First-principles data

Calculations on antifluorite Mg2Sn (space group Fm-3m) with Meep, on r²SCAN with the gap of HSE06 yield a wire-grid polarizer extinction ratio at 193 nm of 3.8 dB and a wire-grid polarizer transmittance at 193 nm of 28 %. Calculations on ZrSn2 (space group Fddd) with r2SCAN yield a formation energy per atom of -0.4 eV/atom.